Calculated properties

compound & system & theory & Si-F distance (bond that the reaction forms) [Å] & Si-F Mayer bond order (bond that the reaction forms) \\
\hline
the product complex of the gas-phase ligand exchange TaH3F2 + SiH4 → TaH4F + SiH3F & singlet & ωB97X-D3(BJ) & 1.62 & 1.08 \\